Crystal	System	Functional	Remark	Activation energy from the adsorbed state [eV]	Reverse activation barrier measured from the adsorbed final state [eV]	Overall reaction barrier, maximum energy rise from any state to a subsequent state, including product desorption [eV]
alpha-cristobalite SiO2 (101) surface, single silanol coverage 4.9 /nm²	reaction O-Ni(dmap)* + H2O → O-Ni(OH)* + Hdmap (co-reactant's ligand exchange; following O-H* + Ni(dmap)2 → O-Ni(dmap)* + Hdmap; the grafted Ni is bonded to one O of the surface; dmap = 1-dimethylamino-2-propoxo), slab model with a 1.63 nm² lateral cell	rev-vdW-DF2//r²SCAN+rVV10	r2SCAN+rVV10 missed its lab check on barriers; a higher saddle may lie on the way; the reference surface isn't in its lowest form; the reference surface relaxed to a lower form	0.53	0.02	1.77